Relaxed structures from a DFT study of the reaction SiH3N(CH3)2* → SiH2N(CH3)2* + H* on Co/Si-terminated CoSi(100) precovered with 4.3 PF3 per nm²

They can include metastable forms and reference structures, such as a clean host or a free molecule. Learned potentials proposed many of the starting structures, and made any amorphous part.

A slab (Co48F15P5Si48), relaxed in rev-vdW-DF2 with the first 48 atoms held:
116
Lattice="12.4992 0 0 -3.1248 9.3744 0 0 0 25" pbc="T T F"
Co 0 2.219 6
Co 6.25 2.219 6
Co 3.125 5.344 6
Co 9.374 5.344 6
Co 0 8.469 6
Co 6.25 8.469 6
Si 0.983 0 6.055
Si 7.232 0 6.055
Si 4.107 3.125 6.055
Si 10.357 3.125 6.055
Si 0.983 6.25 6.055
Si 7.232 6.25 6.055
Si 4.687 0.58 6.874
Si 10.937 0.58 6.874
Co 2.468 1.562 6.929
Co 8.718 1.562 6.929
Si 1.562 3.704 6.874
Si 7.812 3.704 6.874
Co -0.657 4.687 6.929
Co 5.593 4.687 6.929
Si -1.562 6.829 6.874
Si 4.687 6.829 6.874
Co 2.468 7.812 6.929
Co 8.718 7.812 6.929
Co 4.687 2.468 8.21
Co 10.937 2.468 8.21
Co 1.562 5.593 8.21
Co 7.812 5.593 8.21
Co -1.562 8.718 8.21
Co 4.687 8.718 8.21
Si 0.58 1.562 8.264
Si 6.829 1.562 8.264
Si 3.704 4.687 8.264
Si 9.954 4.687 8.264
Si 0.58 7.812 8.264
Si 6.829 7.812 8.264
Co 5.344 0 9.139
Co 11.594 0 9.139
Si 3.125 0.983 9.084
Si 9.374 0.983 9.084
Co 2.219 3.125 9.139
Co 8.469 3.125 9.139
Si 0 4.107 9.084
Si 6.25 4.107 9.084
Co -0.906 6.25 9.139
Co 5.344 6.25 9.139
Si 3.125 7.232 9.084
Si 9.374 7.232 9.084
Co 0.018 2.224 10.425
Co 6.261 2.225 10.425
Co 3.139 5.344 10.421
Co 9.39 5.349 10.422
Co 0.011 8.459 10.415
Co 6.265 8.471 10.418
Si 0.983 0.002 10.486
Si 7.237 0.005 10.49
Si 4.109 3.125 10.493
Si 10.366 3.133 10.492
Si 0.986 6.25 10.496
Si 7.237 6.26 10.49
Si 4.695 0.569 11.302
Si 10.951 0.564 11.301
Co 2.484 1.528 11.3
Co 8.707 1.567 11.339
Si 1.575 3.681 11.305
Si 7.833 3.698 11.29
Co 5.588 4.687 11.344
Si -1.544 6.82 11.295
Si 4.708 6.814 11.297
Co 2.464 7.82 11.335
Co 8.709 7.816 11.345
Co -0.656 4.689 11.359
Co 10.973 2.438 12.592
Co 4.726 2.452 12.611
Co 1.612 5.587 12.607
Co 7.852 5.575 12.596
Co -1.522 8.707 12.593
Co 4.738 8.686 12.598
Si 0.596 1.509 12.877
Si 6.852 1.496 12.865
Si 3.722 4.628 12.877
Si 9.98 4.625 12.866
Si 6.846 7.738 12.906
Si 0.596 7.772 12.868
Si 3.191 0.917 13.442
Si 9.444 0.895 13.425
Co 2.199 3.042 13.42
Si 6.34 3.999 13.414
Si 3.194 7.149 13.417
Si 9.457 7.139 13.424
Si 0.093 4.02 13.473
Co -0.892 6.155 13.549
Co 8.491 3.016 13.554
Co 5.348 6.101 13.568
Co 8.475 9.245 13.564
Co 2.248 9.259 13.554
P 5.68 0.146 15.585
P 8.761 3.343 15.578
P 5.295 6.047 15.634
P -0.589 6.428 15.58
P 8.573 9.361 15.629
F 8.481 4.8 16.127
F -0.693 7.906 16.134
F 4.031 9.365 16.132
F 5.353 1.56 16.212
F 10.208 3.158 16.185
F 0.815 6.054 16.201
F 0.167 1.037 16.305
F 10.392 0.345 16.448
F 5.561 4.691 16.411
F 3.948 6.417 16.384
F 6.264 6.964 16.477
F 8.996 8.105 16.49
F 7.97 2.56 16.688
F -1.483 5.746 16.681
F 1.849 8.646 16.686
